Computed values

formula	space group	theory	CIE 1976 lightness	a* value	b* (CIELAB color)	metric chroma C*ab
Mg₂Ir₅B₂P	P4/mbm	DFT-r2SCAN	73	0.00	-2	2
rock-salt TbTe	-	r2SCAN+rVV10	60	14	35	37
pyrochlore Yb₂Ru₂O₇	-	DFT-r2SCAN	56	4	4	6
SrRh₆SbAs₃	P6̄m2	DFT-r2SCAN	78	-4	4	5
TaAl₁₂	Im3̄	DFT-r2SCAN	87	2	-1	2
Ni3AuP8	R-3	DFT-r2SCAN	79	-1	-3	3
ScIr₄Ge₂	P4₂/mnm	DFT-r2SCAN	80	-1	2	2
Pd₅Zn	C2/m	DFT-r2SCAN	85	0.00	5	5